Hf2Zr3Ga3 [P63/mcm] was studied in PBEsol, where its heat of formation equals -0.52 eV atom⁻¹.
LiCu2VS4 [No. 16] was studied in r2SCAN, where its net magnetization equals 0.00 Bohr magnetons per atom.
Within r2SCAN, a La8Ge10Si8O13(0001) slab [No. 164] is found to have a surface formation energy of 0.81 J/m2.
a NaGaGeAs2(10-14) slab [No. 160] was studied in r²SCAN+rVV10, where its surface formation energy equals 0.58 J/m2.